Simulation summary

## RbLiUCl5 (C2/c)
r²SCAN+U shifted to the HSE06 gap results
n (λ = 589 nm, E at 3° to a): 1.69
refractive index n$_{b}$ at 589 nm: 1.69
refractive index approximately perpendicular to (001) at a wavelength of 589 nm: 1.70

## Tl$_{2}$GeTe$_{3}$O$_{12}$ (R$\bar{3}$m, No. 166)
r²SCAN shifted to the HSE06 gap results
ordinary-ray index of refraction at a wavelength of 589 nm: 2.01
n (E ∥ c, λ = 589 nm): 2.06

## C3H4N4O (P21/c)
r²SCAN+rVV10 shifted to the HSE06 gap results
n (λ = 589 nm, E at 27° to a): 1.49
refractive index n for 589 nm light polarised at 50° to the c axis: 1.89
refractive index n$_{b}$ at 589 nm: 1.94

## Li$_{2}$MnI$_{4}$ (I$\bar{4}$2m, No. 121)
r²SCAN+U+rVV10 shifted to the HSE06 gap results
ordinary-ray index of refraction at a wavelength of 589 nm: 1.96
n (E ∥ c, λ = 589 nm): 1.92

## CaPbTeO$_{6}$ (P312, No. 149)
r²SCAN shifted to the HSE06 gap results
ordinary-ray index of refraction at a wavelength of 589 nm: 2.01
n (E ∥ c, λ = 589 nm): 1.90

## KGdP$_{2}$O$_{7}$·2H$_{2}$O (P2$_{1}$/c, No. 14)
r²SCAN shifted to the HSE06 gap results
n (λ = 589 nm, E at 35° to a): 1.55
refractive index n for 589 nm light polarised at 32° to the c axis: 1.56
refractive index n$_{b}$ at 589 nm: 1.56

## K$_{2}$Cd(N$_{3}$)$_{4}$ (C2/m, No. 12)
r²SCAN shifted to the HSE06 gap results
refractive index n for 589 nm light polarised at 32° to the c axis: 1.48
refractive index n$_{b}$ at 589 nm: 1.50
n (λ = 589 nm, E at 35° to a): 2.42

## FeBrCl2 (Imma)
r²SCAN+U+rVV10 shifted to the HSE06 gap results
index of refraction for a-polarized light (589 nm): 2.81
refractive index n$_{b}$ at 589 nm: 2.01
n (E ∥ c, λ = 589 nm): 1.96